Computed values

- CaNb2O4 (space group Cmm2), temperature: 1200: PET-MAD, by classical dynamics at 300 K linear thermal expansion coefficient at 300 K from molecular dynamics with a universal interatomic potential 7.8 ×10⁻⁶ K⁻¹
- RuOsSi2 (space group Fm-3m), temperature: 1600: PET-MAD, by classical dynamics at 300 K linear thermal expansion coefficient at 300 K from molecular dynamics with a universal interatomic potential 10.6 ×10⁻⁶ K⁻¹
- PbZrO4 (space group P2/c), temperature: 1600: PET-MAD, by classical dynamics at 300 K linear thermal expansion coefficient at 300 K from molecular dynamics with a universal interatomic potential 5.6 ×10⁻⁶ K⁻¹
- Zr6SiSb2 (space group P-62m), temperature: 1800: PET-MAD, by classical dynamics at 300 K linear thermal expansion coefficient at 300 K from molecular dynamics with a universal interatomic potential 6.0 ×10⁻⁶ K⁻¹
- MgF2 (space group P2/m), temperature: 800: PET-MAD, by classical dynamics at 300 K linear thermal expansion coefficient at 300 K from molecular dynamics with a universal interatomic potential 7.5 ×10⁻⁶ K⁻¹
- Hf2SbAs (space group P6_3/mmc), temperature: 1800: PET-MAD, by classical dynamics at 300 K linear thermal expansion coefficient at 300 K from molecular dynamics with a universal interatomic potential 10.2 ×10⁻⁶ K⁻¹
- GdZr7O15F (space group P1), temperature: 1000: PET-OMat, by classical dynamics at 300 K linear thermal expansion coefficient at 300 K from molecular dynamics with a universal interatomic potential 11.3 ×10⁻⁶ K⁻¹
- Ni2BeSi (space group Fm-3m), temperature: 1600: PET-MAD, by classical dynamics at 300 K linear thermal expansion coefficient at 300 K from molecular dynamics with a universal interatomic potential 15.7 ×10⁻⁶ K⁻¹
- TiTaC2 (space group I4_1/amd), temperature: 1600: PET-MAD, by classical dynamics at 300 K linear thermal expansion coefficient at 300 K from molecular dynamics with a universal interatomic potential 9.9 ×10⁻⁶ K⁻¹
- ScRhGe (space group Pnma), temperature: 1600: PET-MAD, by classical dynamics at 300 K linear thermal expansion coefficient at 300 K from molecular dynamics with a universal interatomic potential 10.9 ×10⁻⁶ K⁻¹
- NaTlCu12Al16Th2O48 (space group Fm-3), temperature: 1600: PET-MAD, by classical dynamics at 300 K linear thermal expansion coefficient at 300 K from molecular dynamics with a universal interatomic potential 9.6 ×10⁻⁶ K⁻¹
- BaThCuZnSi2 (space group P3m1), temperature: 1200: PET-OMat, by classical dynamics at 300 K linear thermal expansion coefficient at 300 K from molecular dynamics with a universal interatomic potential 12.9 ×10⁻⁶ K⁻¹